bare (0001) face of alpha-phase Al<sub>2</sub>O<sub>3</sub>, reaction Al(OCH3)3* + 3 H* (on O) → Al vacancy holding 3 H + Al(OCH3)3(g) at a top Al atom (originally bonded to 3 O), 1.37 nm² surface cell
functional: ωB97M-V//r2SCAN+rVV10
remark: not checked against measurements
desorption energy of the etch product: 6.27 eV

interstitial-type H defect near the boundary of non-crystalline HfO<sub>2</sub> on non-crystalline InGa<sub>3</sub>Zn<sub>2</sub>O<sub>8</sub>, on the a-HfO<sub>2</sub> side, 6.0 Å from interface 2, bonds: 1 O at charge +1, 2 Hf at charge -1, Fermi level at the valence band maximum of a-InGa<sub>3</sub>Zn<sub>2</sub>O<sub>8</sub>, chemical potential from H<sub>2</sub> molecules
functional: DFT (r2SCAN)
remark: one site in one model; not checked against measurements
formation energy (charge 0): 2.17 eV
formation energy (charge -1): 3.10 eV

the reaction NH3* + F* → NH2* + HF* on Rh(211)
functional: r2SCAN+rVV10//rev-vdW-DF2
remark: not checked against measurements; the slab's lower magnetic state isn't used
reaction energy (each species adsorbed separately): 0.37 eV

shorted metal-ferroelectric-metal structure of Pca2_1 HfO<sub>2</sub>(111) with Ru(0001) as top and bottom electrodes, thickness 6 cation layers, hcp-Ru strained to the film's in-plane lattice, single domain, abrupt interfaces, cubic fluorite as the polarization reference
functional: TASK on r2SCAN+rVV10 geometries
remark: not checked against measurements
out-of-plane electric field in the film (negative if it opposes the polarization): 1.5 MV/cm

zincblende InAs (F-43m, no. 216), Li interstitial defect (Li<sub>i</sub>), charge state +1
functional: hybrid DFT (HSE06)
distance from Li to As (the 4 nearest As): 2.64 Å
stretching force constant between Li and As (the 4 nearest As): 1.1 eV/Å²
distance from Li to In (the 6 nearest In): 3.12 Å
stretching force constant between Li and In (the 6 nearest In): 0.8 eV/Å²

cubic GaAs, C-on-Ga substitution (C<sub>Ga</sub>), charge state -1
functional: hybrid DFT (HSE06)
remark: from a small supercell, whose images affect the defect strongly; the force constants are rough
on-site force constant of C (in any direction): 8.8 eV/Å²

interstitial O in amorphous In-Ga-Zn oxide (In:Ga:Zn = 2:1:2), at a site where it rests at charge 0 as a peroxide ion, with O bonded to Zn at 1.94 Å, Zn at 1.95 Å, and O bonded to Ga at 1.90 Å, Zn at 2.10 Å
functional: DFT (r2SCAN)
remark: a learned potential made the glass; not checked against measurements, and a related check on crystals missed; the RPA puts such levels lower in energy; one site in one model
transition level below conduction band (0/-2): 0.46 eV

gas-phase dissociative electron attachment e⁻ + Sn(tBu)(NMe2) → Sn(NMe2)⁻ + tBu
functional: PBE0-D3(BJ)//ωB97X-D3(BJ)
remark: not checked against measurements
thermochemical threshold energy at 0 K: 1.06 eV

alpha-MoSi2 (I4/mmm), Al on Mo's site
functional: RPBE
remark: not checked against measurements
lowest principal value of the elastic dipole (positive if it expands the crystal): 1.2 eV
middle principal value of the elastic dipole (positive if it expands the crystal): 6.2 eV
highest principal value of the elastic dipole (positive if it expands the crystal): 6.2 eV

Al<sub>2</sub>Y (Fd-3m, no. 227), Y on Al's site paired with one Al vacancy
functional: DFT (r2SCAN)
remark: not checked against measurements
migration volume: 10.1 Å³
Vineyard attempt frequency: 2.3 THz
magnitude of the saddle's imaginary frequency: 4.4 THz

one Ni atom on substrate-free monolayer 1H-WSe<sub>2</sub> with an isolated O_Se point defect in the top Se sublayer
functional: HSE06+rVV10 on r2SCAN+rVV10 geometries
remark: the same calculation in r2SCAN+rVV10 missed its lab check; a site away from the opening is lower
binding energy (at its deepest site, against the free atom, positive if bound): 1.77 eV
energy relative to an adatom on the pristine sheet (at its deepest site): 0.01 eV

wurtzite-type GaN with boron substituted on 8.33% of the cation sites, (0001) thin film under -3% biaxial strain, one quasirandom Ga<sub>44</sub>B<sub>4</sub>N<sub>48</sub> supercell, monodomain state
functional: DFT (LDA)
remark: not checked against measurements
piezoelectric constant e31: -0.74 C/m²
piezoelectric constant e15: -0.47 C/m²
piezoelectric constant e31,f of a clamped film: -0.81 C/m²

amorphous-phase InGaZnO<sub>4</sub>, O atom (bonded to 1 In, 1 Ga and 2 Zn at 1.93 to 2.16 Å), pristine, quenched model 6
functional: r2SCAN with semicore states
remark: such values missed their lab check; a learned potential made the glass
quadrupole coupling C_Q of ¹⁷O: -1.08 MHz

H-transfer step NH<sub>3</sub>(ad) + hfac(ad) → NH<sub>2</sub>(ad) + hfacH(ad) on the (211) facet of Ir, Hhfac: hexafluoroacetylacetone (enol), hfac: hexafluoroacetylacetonate
functional: rev-vdW-DF2
remark: not checked against measurements
reaction energy (each species adsorbed separately): -0.20 eV

SiClI(a) → SiI(a) + Cl(a) on the (110) face of CsCl-prototype RuSi terminated by both Ru and Si
functional: RPBE//rev-vdW-DF2
remark: not checked against measurements
reaction energy (each species adsorbed separately): 0.45 eV

CuAl<sub>2</sub> (I4/mcm, no. 140), Cl interstitial defect (Cl<sub>i</sub>)
functional: DFT-PBEsol
remark: not checked against measurements
formation energy relative to that of Cl's most stable site (extreme Cu-rich limit, where a native defect costs no energy): 0.36 eV
formation energy relative to that of Cl's most stable site (extreme Al-rich limit, where a native defect costs no energy): 0.00 eV
formation energy relative to that of Cl's most stable site (chemical potentials midway between their two extremes): 0.14 eV